Computed values

near-interface Si dangling bond with three C neighbours in SiO<sub>2</sub> on the polar 4H-SiC surfaces, 0.8 Å into the 4H-SiC from interface 1, the Si face, (0001), of 4H-SiC against SiO2, total charge 0, reaction: Si-F + H2O → Si-OH + HF | HSE (remark: one path at one site in one model; the bonds that change differ from those named; not checked against measurements) | initial-state energy relative to the isolated neutral passivated site and gas-phase H<sub>2</sub>O -0.10 eV | saddle-point energy measured from the neutral passivated site and a gas-phase H<sub>2</sub>O molecule at infinite separation 2.57 eV | relative energy of the final state (zero = neutral passivated site alone + H<sub>2</sub>O gas) 0.29 eV
a Ge dangling bond (backed by two Si and one Ge) near the interface of SiO2 on relaxed Si0.5Ge0.5(001), 1.4 Å into the Si0.5Ge0.5 from interface 1, total charge 0, reaction: Ge-H + H2O → Ge-OH + H2 | r2SCAN+rVV10 (remark: one path at one site in one model; not checked against measurements) | initial-state energy relative to the isolated neutral passivated site and gas-phase H<sub>2</sub>O -0.27 eV | saddle-point energy measured from the neutral passivated site and a gas-phase H<sub>2</sub>O molecule at infinite separation 1.24 eV | relative energy of the final state (zero = neutral passivated site alone + H<sub>2</sub>O gas) 0.13 eV